DFT (PBEsol) run on Al2InP3 [Cc, no. 9], (0 1 0) surface, 5.9 Å film finished: electron affinity = 4.88 eV
hybrid DFT (HSE06) run on Sn3Ge2Si [I-4m2, no. 119], (1 0 0) surface, 6.5 Å film, hydrogen-capped finished: calculated minimum direct band gap = 1.837 eV
HSE03 run on AlWO4 [C2/m, no. 12], (1 1 0) surface, 4.8 Å film finished: calculated energy band gap = 1.94 eV
SevenNet-0 (machine-learned potential) run on SnTiS3Se [Cm, no. 8] (remark: doubtful: it includes the strain energy of another functional's geometry) finished: heat of formation = -0.81 eV atom⁻¹
r²SCAN+D3(BJ) run on Zn3S2Te [Imm2], neutral Te-on-S antisite, 30-atom cell, from the pure elements finished: defect formation energy = 1.18 eV
DFT (r2SCAN) run on SrV2O6 [C2/c], (001) surface, 8.4 Å film finished: ionization potential (IP) = 6.87 eV
MS0 run on orthorhombic ZrSrO3 [Pnma, no. 62] finished: calculated energy band gap = 4.26 eV
BEEF-vdW run on Pd4Sc3Mg2 [P-3m1, no. 164], (0001) surface, 8.7 Å film finished: electronic DOS in a window of about ±0.2 eV centered on the Fermi energy = 0.762 states/eV per atom